First-principles data

formula & system & functional & remark & magnetic moment of the Mn solute [μB] \\
\hline
manganese at a Σ5 (001) twist grain boundary in face-centered cubic copper & substituting for Cu, 3.13 solute atoms per nm² & PBEsol & - & 3.76 \\
Mn substitutionals on Ti sites at the (101) TB in C54 TiSi₂ & 2.49 solute atoms per nm², with a the shortest axis and c the longest & PBEsol & the functionals differ on the solute's moment & 0.54 \\